compound; system; functional; remark; result
a-InGaZnO4 (low density, 5.24 g/cc); "O atom (neighbours Zn at 1.90 Å (which has 4 O), In at 2.03 Å (5 O), In at 2.12 Å (3 O); 3.9 Å from the defect) at an O vacancy holding one H (charge 0; as H on metal; the missing O was bonded to 2 Ga and 1 Zn; nearest metals Ga at 1.8 Å, Ga at 1.8 Å, In at 3.0 Å, Zn at 3.1 Å and Zn at 4.0 Å)"; DFT (r2SCAN); "a learned potential made the glass; this form is never the stable one in HSE06"; "l = 0 component of the spin population in the atom's PAW augmentation sphere 0.006 electrons; l = 1 projected spin population in the atom's PAW augmentation sphere 0.055 electrons"
a-InGaZnO (In:Ga:Zn = 1:3:6); "H atom (neighbours Ga at 1.59 Å (which has 3 O), Ga at 2.09 Å (3 O); nearest O at 2.56 and 2.56 Å) at an O vacancy holding one H (charge 0; as H on metal; the missing O was bonded to 2 Ga and 2 Zn; nearest metals Ga at 1.8 Å, Ga at 2.1 Å, Zn at 2.5 Å, Zn at 2.9 Å and Zn at 2.9 Å)"; DFT (r2SCAN); "a learned potential made the glass; this form is never the stable one in HSE06"; l = 0 component of the spin population in the atom's PAW augmentation sphere 0.007 electrons